1. C2 W1 Zr1 (P-6m2, #187), (11-20) facet, 9.3 Å thick layer: r2SCAN+SOC density of states within about 0.2 eV of the Fermi level 0.454 states/eV per atom